DFT results

Compound, Symmetry, Theory, Electron MFP at 300 K from r²SCAN [nm]
Hf3GaC2, "P63/mmc, no. 194", "phonons alone in r²SCAN, at 300 K", 11.6
Zr3InN, "Cmcm, no. 63", "phonons alone in r²SCAN, at 300 K", 5.5
Sc5AsSe5, "C2/m, no. 12", "phonons alone in r²SCAN, at 300 K", 8.4
MgPd6Cu2, "P42/mnm, no. 136", "phonons alone in r²SCAN, at 300 K", 16.1
C15 ScAl2, "Fd-3m, no. 227", "phonons alone in r²SCAN, at 300 K", 9.5
Zr8O3N4, "R-3m, no. 166", "phonons alone in r²SCAN, at 300 K", 2.4
Sc2BiSe, "R-3m, no. 166", "phonons alone in r²SCAN, at 300 K", 4.2
HfNbC2, R-3m, "phonons alone in r²SCAN, at 300 K", 5.2
Mg6Al7, "R-3m, no. 166", "phonons alone in r²SCAN, at 300 K", 11.8
CaCu4Ga, "P-6m2, no. 187", "phonons alone in r²SCAN, at 300 K", 12.6
Hf2Nb2C3, R-3m, "phonons alone in r²SCAN, at 300 K", 10.1
Ru3GaGe2, "P-3m1, no. 164", "phonons alone in r²SCAN, at 300 K", 13.9
SmMg2Ga4, "Immm, no. 71", "phonons alone in r²SCAN, at 300 K", 7.9
La3HgO2, "Immm, no. 71", "phonons alone in r²SCAN, at 300 K", 3.8
Sc2CuAl3, "R-3m, no. 166", "phonons alone in r²SCAN, at 300 K", 7.4
DyPdZn, "P-62m, no. 189", "phonons alone in r²SCAN, at 300 K", 3.3
BaAg3Al5, "Cmcm, no. 63", "phonons alone in r²SCAN, at 300 K", 6.9
Au2InGa2, P63/mmc, "phonons alone in r²SCAN, at 300 K", 10.9
ZrGa2, "Cmmm, no. 65", "phonons alone in r²SCAN, at 300 K", 9.4
α-MoSi2, I4/mmm, "phonons alone in r²SCAN, at 300 K", 42.1
Ti4SiN3, P63/mmc, "phonons alone in r²SCAN, at 300 K", 3.4
Ba2Ag3In2, "Cmcm, no. 63", "phonons alone in r²SCAN, at 300 K", 5.3
Ca3YPt4, "Pm, no. 6", "phonons alone in r²SCAN, at 300 K", 23.2
Zr8O3N2, C2/m, "phonons alone in r²SCAN, at 300 K", 3.8
Ti2Pd3Pt3, "P63/mmc, no. 194", "phonons alone in r²SCAN, at 300 K", 45.4
Ta4Ga2C, "C2/m, no. 12", "phonons alone in r²SCAN, at 300 K", 6.9
Ti4BN2, Cmcm, "phonons alone in r²SCAN, at 300 K", 5.7
MgHf4N5, "C2/m, no. 12", "phonons alone in r²SCAN, at 300 K", 5.0
B1 thorium monocarbide, -, "phonons alone in r²SCAN, at 300 K", 4.9
NiZnSb, F-43m, "phonons alone in r²SCAN, at 300 K", 13.4
Sc6Se5, "C2/m, no. 12", "phonons alone in r²SCAN, at 300 K", 2.9
NaAuIn2, "Cmcm, no. 63", "phonons alone in r²SCAN, at 300 K", 10.6